The point defect Sb_Si in 3C-SiC (q = +1) was studied in DFT (r2SCAN), where its Sb displacement from the ideal lattice site equals 0.00 angstrom.